Computed values

## the fcc Cu(111) / Mo-terminated W5Si3-type Mo5Si3(110) junction, listed from the bottom up, matched at 12:2 surface cells, strained by up to 1.9%, close-packed rows parallel
r2SCAN results
remark: an idealized interface
Q_Bader/A of the lower Cu: -2.9 e/nm²
upper-Mo5Si3 net Bader charge per unit area: 2.9 e/nm²